Crystal; Space group; Method; Result
LaCoPd2Ga4; R-3m; r²SCAN; "mean Bader charge (La) 1.48 e; mean Bader charge (Co) -0.08 e; mean Bader charge (Pd) -0.91 e; mean Bader charge (Ga) 0.10 e"
Gd2Cu(SeO3)4; P21/c; r²SCAN+U; "mean Bader charge (Gd) 2.30 e; mean Bader charge (Cu) 1.22 e; mean Bader charge (Se) 2.08 e; mean Bader charge (O) -1.18 e"